Simulation summary

When tricarbonyl(cycloheptatriene)molybdenum adsorbed on a full inhibitor layer of trimethoxy(propyl)silane (bound by Si(nPr)(OMe)3 + H* → SiC5H13O2* + CH4O; 2.8 per nm²) on OH-terminated amorphous SiO2 (4.1 OH nm⁻²) (10 Pa gas pressure, 1.45 nm² cell) is calculated with transition-state theory on r2SCAN+rVV10 (remark: not checked against measurements; one patch of a glass that a learned potential made; the slab has a lower form; with estimated vibrations), the common logarithm of the fraction of sites occupied by the intact molecule at equilibrium at 250 °C, disregarding reactions is -9.1.

We ran transition-state theory on HSE06-D3(BJ)//r2SCAN+rVV10 on Mo(CO)6 adsorbed on a full inhibitor layer of 1,2,4-triazole (bound by triazole + NH2* → C2H2N3* + NH3; 3.4 per nm²) on amorphous Si3N4 with 4.3×10¹⁴ cm⁻² NH2 and 4.3×10¹⁴ cm⁻² NH (10 Pa gas pressure, 1.16 nm² cell) (remark: not checked against measurements; one patch of a glass that a learned potential made; the slab has a lower form; with estimated vibrations) and found that its common logarithm of the fraction of sites occupied by the intact molecule at equilibrium at 250 °C, disregarding reactions is -6.8.